Calculated properties

compound; case; functional; remark; result
a-SiO2 at a surface coverage of 4.1 OH/nm²; "reaction O-H* + O-Nb(NtBu)(NEt2)2* → (O)2Nb(NtBu)(NEt2)* + HNEt2 (later ligand exchange; following O-H* + Nb(NtBu)(NEt2)3 → O-Nb(NtBu)(NEt2)2* + HNEt2; the grafted Nb is bonded to one O of the surface), 1.45 nm² supercell"; r2SCAN+rVV10; "may be largely strain; one patch of a glass that a learned potential made"; "energy of the slab's highest occupied state with respect to vacuum after reaction and desorption of any gaseous byproduct -5.95 eV; vacuum-aligned lowest empty level of the slab after reaction and purge of any gaseous product -1.78 eV; Δμ⊥ per cell after the step vs. the surface before it (positive outward, any gas product removed) -0.18 e Å"
Ti-site co-substituted BaTiO3 perovskite (1 Ga + 1 Ta, 8-f.u. cell); zero-stress geometry with Cm symmetry, lowest-energy atomic arrangement found, axes chosen so that apc ≤ bpc ≤ cpc; PBEsol; "not checked against measurements; the cell is polar, so this may be a frozen ferroelectric's response; includes local shifts around the defects"; ionic dipole moment per unit volume from formal charges 15.3 μC cm⁻²